First-principles data

Cu2ZnHfS4 [P-42m] was studied in HSE06, where its computed smallest direct gap equals 2.335 eV. Within GW (G0W0@HSE06), B4BiAsSb2 [Amm2] is found to have a computed band gap of 1.11 eV. Within vdW-DF-C09, Pb2Zn2Se3Te [C2] is found to have a mean electron mass of 0.43 m_e. InGaSb2 [P-4m2] was studied in r2SCAN, where its elastic Debye temperature equals 192.9 K. HfZrSi2 [P4/mmm] (uniaxially strained by +2% along [100]) was studied in SevenNet-l3i5 (machine-learned potential), where its energy relative to the unstrained cell equals 1.184 meV/atom and its uniaxial stress, positive in tension equals 0.992 GPa. Within TASK, Sr3Au2Fe2O5Se2 [I4/mmm] is found to have a density of states within about 0.4 eV of the Fermi level of 0.162 states/eV per atom, a spin polarisation near the Fermi level of -70.91 % and a largest spin moment on one atom of 4.155 μB. Rb2K2ZnBi2 [R-3m] was studied in r2SCAN, where its elastic constant C33 equals 31.01 GPa, its elastic constant C44 equals 2.97 GPa, its Poisson's ratio (Hill average) equals 0.296, its longitudinal speed of sound in a polycrystal equals 2.278 km/s, its transverse speed of sound in a polycrystal equals 1.226 km/s and its elastic Debye temperature equals 113.2 K. Within HSE06+D3, C8H12S4 [P-1] (at p = 0.5 GPa) is found to have a computed band gap of 2.71 eV. Within r2SCAN, monoclinic gallium(III) selenide (+1.8% shear, axes [100] and [010]) is found to have a mean distance to the nearest neighbour of 2.385 Å, a shortest distance from Ga to its first shell of neighbours of 2.336 Å and a longest distance from Ga to its first shell of neighbours of 2.471 Å. Within HSE06, SrMgLiSi2 [P42/mmc] is found to have a density of states within about 0.2 eV of the Fermi level of 0.175 states/eV per atom. K2CdGeSe4 [I-4] was studied in LAK, where its hole mass (harmonic mean over directions) equals 0.797 m_e and its median energy of the optical transitions equals 5.886 eV. Within r2SCAN, WTi4 [C2/m] is found to have a density of states within about 0.2 eV of the Fermi level of 1.353 states/eV per atom. Within rev-vdW-DF2, NbPd2Au [R-3m] (lattice fixed to that of VPd2Au) is found to have a density of states within about 0.2 eV of the Fermi level of 0.696 states/eV per atom and a mean Fermi velocity of 5.568 10⁵ m/s. Measurements on P2O4 (phase not stated) find a density of 2.54 g/cm³ (molecular formula P4O8). PO2 [I41/amd] was studied in r2SCAN, where its density equals 3.522 g/cm³, its mean distance to the nearest neighbour equals 1.867 Å, its lattice constant a equals 3.700 Å, its lattice constant c equals 8.673 Å and its mean distance from the P site to its 6 nearest neighbours equals 1.872 Å. Within r2SCAN, CoAgAl6 [R-3] is found to have a volume of 18.4 Å³/atom. ZrTaCoSi2 [I-4m2] was studied in r2SCAN, where its net moment equals 0.41 μB/atom. Within CHGNet 0.3.0 (machine-learned potential), La2CrAlO6 [P4/mmm] (remark: not the ground state) is found to have a shear modulus (Hill average) of 81.80 GPa, a Young's modulus (Hill average) of 211.7 GPa, an elastic constant C11 of 287.2 GPa, an elastic constant C12 of 117.2 GPa, an elastic constant C13 of 112.9 GPa and an elastic constant C33 of 280.8 GPa. K2FeFCl4 [P4/mmm] was studied in r2SCAN (remark: not the ground state), where its computed band gap equals 1.15 eV. Within PBEsol, ZrTaNb6 [Amm2] (+3.6% shear strain between [001] and [010]) is found to have a density of states within about 0.2 eV of the Fermi level of 1.536 states/eV per atom, an energy relative to the unstrained cell of 0.818 meV/atom and a shear stress of 0.507 GPa. Within PBEsol, PbSnTe2 [P4/mmm] is found to have a volume of 32.3 Å³/atom. Al8N2P4SbAs [Amm2] (ε = -2.25% along [001], all other strain components zero) was studied in r2SCAN, where its mean distance to the nearest neighbour equals 2.152 Å, its shortest distance from P to its first shell of neighbours equals 2.322 Å and its longest distance from P to its first shell of neighbours equals 2.355 Å. Within SCAN+rVV10, zirconium molybdate [P-3m1] (at p = 1.5 GPa) is found to have a mean electron mass of 0.86 m_e. Within OFR2, A15 Ti3Ir is found to have a density of states within about 0.2 eV of the Fermi level of 1.342 states/eV per atom. Measurements on unstrained BaSi2 (orthorhombic, BaSi2 type, Pnma) find a band gap of 1.3 eV (300 K, indirect; one of two listed values). orthorhombic BaSi2 [Pnma] (+1.5% biaxial strain in the (010) plane) was studied in SCAN+rVV10, where its computed band gap equals 1.12 eV.